Computed values

* Ta3TiMn8W4 [Pm-3m]: HSE06 density of states within about 0.4 eV of the Fermi level 0.312 states/eV per atom
* C5CrMo2W2 [Cm, #8]: PBEsol density of states within about 0.4 eV of the Fermi level 0.237 states/eV per atom, energy relative to the Amm2 order with 25% unlike pairs -3.926 meV/atom
* AgAlSe2 [Amm2]: LDA (VWN) density of states within about 0.4 eV of the Fermi level 0.172 states/eV per atom
* YSc2Hf3N6 [C2/m], +2% biaxial strain in the (010) plane: PBEsol density of states within about 0.4 eV of the Fermi level 0.244 states/eV per atom, energy relative to the unstrained cell 14.38 meV/atom, mean in-plane stress, positive in tension 9.710 GPa
* InNi8 [I4/mmm, #139], no spin: MS-B86bl density of states within about 0.4 eV of the Fermi level 1.829 states/eV per atom
* Co2ZnGa [I4/mmm]: PBEsol density of states within about 0.4 eV of the Fermi level 1.020 states/eV per atom, shear modulus (Hill average) 40.55 GPa, Young's modulus (Hill average) 112.3 GPa, highest zone-centre vibration of the computed cell 263.8 cm⁻¹, largest spin moment on one atom 1.261 μB, Poisson's ratio (Hill average) 0.385
* CHg3N2Ti9 [P-3m1, #164]: r2SCAN density of states within about 0.4 eV of the Fermi level 0.800 states/eV per atom
* Ca5Ga2P4 [Cmce]: PBEsol density of states within about 0.4 eV of the Fermi level 0.204 states/eV per atom